copper chromite (space group I41/amd, #141); r²SCAN+U (remark: without scattering by spins); r2SCAN+U phonon thermal conductivity in the a direction at 300 K from Boltzmann transport theory: 6.66 W m⁻¹ K⁻¹; r2SCAN+U phonon thermal conductivity in the b direction at 300 K from the Boltzmann transport equation: 6.66 W m⁻¹ K⁻¹; κ_ph ∥ c (300 K, BTE, r2SCAN with Hubbard U): 6.14 W m⁻¹ K⁻¹; largest principal value of the r2SCAN+U BTE lattice thermal conductivity tensor at 300 K: 6.66 W m⁻¹ K⁻¹; directionally averaged isotopically pure lattice thermal conductivity κ_lat at 300 K from the Boltzmann transport equation with r²SCAN+U: 6.52 W m⁻¹ K⁻¹
Sc2Hf3Ge4 (space group Pnma, #62); r²SCAN (remark: the magnetic order is undecided); magnetization M: 0.10 μB/atom
Mg3WO6 (space group R-3, #148); r²SCAN; average volume per atom: 10.9 Å³/atom
Li2ZnGeTe4 (space group I-4, #82); r²SCAN+rVV10; lattice thermal conductivity along the most conductive direction at 300 K (BTE, r2SCAN): 4.36 W m⁻¹ K⁻¹
RbTl2Sn2 (space group I4/mmm, #139), (101) facet; r²SCAN+rVV10; workfunction: 2.85 eV
AgAsO4 (space group C2/c); r²SCAN+rVV10; magnetization M: 0.00 μB/atom
Hf2Zr2C3 (space group C2/c, #15); phonons alone in PBEsol, at 300 K; electronic mean free path ℓ at T = 300 K: 12.1 nm
In2AlSb3 (space group I-4m2, #119); r²SCAN's bands fitted to HSE06's (with spin-orbit coupling); E_g used (HSE06+SOC): 0.70 eV
strontium tetraborate (space group Pmn21, #31); r²SCAN; magnetization M: 0.00 μB/atom
hexagonal diplatinum silicide; r²SCAN; degree of current spin polarization (negative when minority-spin dominated): 0.00 %; ω_p,min over all directions: 3.62 eV; ω_p (maximum over directions): 4.54 eV; resistivity × mean free path (ρλ): 22.5 10⁻¹⁶ Ω m²; ρλ along the best axis: 16.7 10⁻¹⁶ Ω m²; (ρλ)_max (worst axis): 27.3 10⁻¹⁶ Ω m²
inverse Heusler Mn2RuSi (space group F-43m); r²SCAN; magnetization M: 0.50 μB/atom
Rb2PtCl2F4 (space group I4/mmm); HSE06; computed smallest direct gap: 3.34 eV
D022 vanadium trialuminide (space group I4/mmm, #139); r²SCAN; degree of current spin polarization (negative when minority-spin dominated): 0.00 %; ω_p,min over all directions: 1.12 eV; ω_p (maximum over directions): 1.33 eV; resistivity × mean free path (ρλ): 90.0 10⁻¹⁶ Ω m²; ρλ along the best axis: 65.2 10⁻¹⁶ Ω m²; (ρλ)_max (worst axis): 111.2 10⁻¹⁶ Ω m²
K6MgO4 (space group P63mc, #186); r²SCAN+rVV10; bulk elastic modulus: 42 GPa
Mg2ZnTe3 (space group Cmc21, #36), temperature: 300; r²SCAN; lattice thermal conductivity along the most conductive direction at 300 K (BTE, r2SCAN): 10.84 W m⁻¹ K⁻¹; average LTC at 300 K excluding isotope scattering, from r2SCAN Boltzmann transport calculations: 10.07 W m⁻¹ K⁻¹; four-phonon contribution to the total scattering rate of heat-carrying phonons at 300 K (BTE, r2SCAN): 16.8 %; phonon mean free path at 50% cumulative lattice thermal conductivity at 300 K (BTE, r2SCAN): 193.2 nm; r2SCAN phonon thermal conductivity in the a direction at 300 K from Boltzmann transport theory: 8.81 W m⁻¹ K⁻¹; BTE-calculated b-direction phonon thermal conductivity κ_ph at 300 K in r2SCAN: 9.61 W m⁻¹ K⁻¹
SrAg2In3 (space group C2/m); r²SCAN; modulus of rigidity: 21 GPa; E-modulus: 56 GPa